Simulation summary

HSE06 + Boltzmann transport with a constant mean free path run on Pd2Be in I4/mmm, r2SCAN structure (remark: the same calculation in r2SCAN missed its lab check) finished: Hall carrier density at 295 K from the absolute value of the average Hall coefficient = 15.1 ×10²² cm⁻³, μ_H/λ at 295 K (mean free path λ in nm) = 0.449 cm²/Vs
r2SCAN + SOC + Boltzmann transport with a constant mean free path run on Cu2 Sn2 Y1 in P4/nmm, tetragonal, r2SCAN-optimized geometry (remark: the same calculation in r2SCAN missed its lab check) finished: Hall carrier density at 295 K from the absolute value of the average Hall coefficient = 2.63 ×10²² cm⁻³, μ_H/λ at 295 K (mean free path λ in nm) = 1.42 cm²/Vs
PBEsol + Boltzmann transport with a constant mean free path run on Sn1 Y1 Zn1 in P63/mmc, hexagonal, r2SCAN-optimized geometry (remark: the same calculation in r2SCAN missed its lab check) finished: Hall carrier density at 295 K from the absolute value of the average Hall coefficient = 0.484 ×10²² cm⁻³, μ_H/λ at 295 K (mean free path λ in nm) = 2.79 cm²/Vs
HSE06 + Boltzmann transport with a constant mean free path run on Lu1 Ni4 Sn1 in F-43m, cubic, r2SCAN-optimized geometry (remark: the same calculation in r2SCAN missed its lab check) finished: Hall carrier density at 295 K from the absolute value of the average Hall coefficient = 3.06 ×10²² cm⁻³, μ_H/λ at 295 K (mean free path λ in nm) = 1.34 cm²/Vs
r2SCAN + SOC + Boltzmann transport with a constant mean free path run on C14 Laves phase CaCd2, r2SCAN-optimized geometry (remark: the same calculation in r2SCAN missed its lab check) finished: Hall carrier density at 295 K from the absolute value of the average Hall coefficient = 0.730 ×10²² cm⁻³, μ_H/λ at 295 K (mean free path λ in nm) = 4.54 cm²/Vs
r2SCAN + SOC + Boltzmann transport with a constant mean free path run on L12 ZrRh3 in Pm-3m, r2SCAN structure (remark: the same calculation in r2SCAN missed its lab check) finished: Hall carrier density at 295 K from the absolute value of the average Hall coefficient = 5.15 ×10²² cm⁻³, μ_H/λ at 295 K (mean free path λ in nm) = 1.63 cm²/Vs
LAK + Boltzmann transport with a constant mean free path run on L21 Ni2VGa, r2SCAN-optimized geometry (remark: the same calculation in r2SCAN missed its lab check; the lattice has imaginary phonons at 295 K in one or more functionals) finished: Hall carrier density at 295 K from the absolute value of the average Hall coefficient = 2.43 ×10²² cm⁻³, μ_H/λ at 295 K (mean free path λ in nm) = 2.32 cm²/Vs
LAK + Boltzmann transport with a constant mean free path run on CaCu5-type YCu5, r2SCAN-optimized geometry (remark: the same calculation in r2SCAN missed its lab check; so anisotropic that a polycrystal's value can lie far from the mean) finished: Hall carrier density at 295 K from the absolute value of the average Hall coefficient = 4.31 ×10²² cm⁻³, μ_H/λ at 295 K (mean free path λ in nm) = 1.51 cm²/Vs